Computed values

Q: What does DFT-r2SCAN give for Ni$_4$U$_3$P$_4$ in Immm?
A: The plasma frequency is 1.67 eV, the rms band velocity at the Fermi level is 1.33 ×10⁵ m/s, the ρ$_{0λ}$ product is 25.9 ×10⁻¹⁶ Ω m², the minimum unscreened plasma frequency is 1.45 eV, the maximum Drude plasma frequency is 1.83 eV and the best-axis ρλ is 23.2 ×10⁻¹⁶ Ω m².

Q: What does r2SCAN+rVV10 give for ZnSrBr$_4$ in I4$_1$/a?
A: The electric field gradient V$_{zz}$ at Sr is 0.129 ×10²¹ V/m², the Sr quadrupolar asymmetry parameter η$_Q$ is 0.00, the magnitude of e²qQ/h at the Sr site is 0.951 MHz, the maximum strontium nuclear quadrupole resonance (NQR) frequency is 0.159 MHz, the electric field gradient V$_{zz}$ at Zn is 2.18 ×10²¹ V/m² and the Zn quadrupolar asymmetry parameter η$_Q$ is 0.00.

Q: What does DFT-r2SCAN give for Y$_4$AuC$_2$Bi in P$\bar{6}$m2?
A: The magnetization M is 0.10 μ_B/atom.

Task: estimate the DFT-r2SCAN result for RuRbF$_5$ in C2/c.
Answer: hull distance 29 meV atom⁻¹, E$_{coh}$ 4.00 eV per atom and density 4.05 g/cc

Task: estimate the r2SCAN+U result for NbFe$_3$Ba$_3$Si$_2$O$_{14}$ in P321.
Answer: shear modulus 39.4 GPa, elastic modulus (E) 103 GPa, Poisson ratio (ν) 0.31, density 4.73 g/cc, bulk modulus under hydrostatic loading 90.2 GPa and universal anisotropy index A^U 0.34

Task: estimate the DFT-r2SCAN result for Pt$_2$Sc$_2$Ba in I4/mmm.
Answer: real part of the relative permittivity at 633 nm -5.1 and ε″(633 nm) 12

Task: estimate the r2SCAN+U result for CsVHP₃O₁₀ in C2/c.
Answer: m* of holes at 2° from the a-axis 12 mₑ and m*$_h$,b 24 mₑ

Q: What does r2SCAN+rVV10 give for RbPTeSe3 in C2/m?
A: The plasma frequency is 2.51 eV, the rms band velocity at the Fermi level is 4.72 ×10⁵ m/s, the ρ$_{0λ}$ product is 46.4 ×10⁻¹⁶ Ω m², the minimum unscreened plasma frequency is 0.61 eV, the maximum Drude plasma frequency is 4.15 eV and the best-axis ρλ is 19.6 ×10⁻¹⁶ Ω m².

Q: What does r2SCAN+rVV10 give for Rb$_3$AsCl$_6$ in P2$_1$/c?
A: The formation enthalpy is -1.73 eV per atom.

Task: estimate the DFT-r2SCAN result for WV in Cmmm.
Answer: N(E$_F$) including spin-orbit coupling 0.94 per eV per atom and cohesive energy with SOC 6.18 eV per atom

Task: estimate the DFT-r2SCAN result for Cu$_5$Rh$_3$ in Cmmm.
Answer: n(Rh 4d) per atom summed over filled states 8.4, E$_F$-referenced center of mass of the occupied Rh 4d partial DOS -2.58 eV, n(Cu 3d) per atom summed over filled states 9.7 and E$_F$-referenced center of mass of the occupied Cu 3d partial DOS -2.75 eV

Q: What does r2SCAN+U give for CoF2 in P42/mnm?
A: The elastic constant C$_{11}$ is 124 GPa, the elastic constant C$_{12}$ is 113 GPa, the elastic constant C$_{13}$ is 93.8 GPa, the elastic constant C$_{33}$ is 209 GPa, the elastic constant C$_{44}$ is 38.9 GPa and the elastic constant C$_{66}$ is 91.7 GPa.